First-principles data

Crystal, Space group, Case, Functional, Result
FeN4 (iron tetranitride), P-1, "(110)-oriented surface, 3.6 Å thin film", MVS, density of states within about 0.2 eV of the Fermi energy 0.166 states/eV per atom; spin polarization P close to the Fermi level -99.94 %; highest spin magnetic moment among all atomic sites 2.848 μB
TiPd2In, Fm-3m, "(110) surface, 4.5 Å film", PBEsol, density of states within about 0.2 eV of the Fermi energy 1.106 states/eV per atom